First-principles data

clean Ge(001)-2×1, reaction BH3(g) → BH2* + H* (dissociative adsorption; BH2 goes to the Ge atom and H to the Ga atom) at the two atoms of one dimer (bare Ge and bare Ga), 2.56 nm² cell by rev-vdW-DF2//r²SCAN+rVV10 (remark: r2SCAN+rVV10 missed its lab check on barriers) -> activation barrier relative to the adsorbed state 0.68 eV, transition state energy with respect to the isolated reactants -0.60 eV, backward reaction barrier 0.13 eV
a-In–Ga–Zn–O with cation ratio In:Ga:Zn = 1:3:6, Ga atom (with a share of the trapped electrons; neighbours O at 1.86, 1.89 and 1.91 Å; nearest metal Ga at 2.50 Å; 1.34 Å from the defect) at an O vacancy (charge 0; the missing O was bonded to 2 Ga and 1 Zn; nearest metals Ga at 1.3 Å, Ga at 1.7 Å, Zn at 2.3 Å, Ga at 3.1 Å and Zn at 3.1 Å) by HSE06 on r²SCAN geometries (remark: such values missed their lab check; a learned potential made the glass) -> C_Q(⁷¹Ga) 19.4 MHz, quadrupolar asymmetry parameter η<sub>Q</sub> 0.54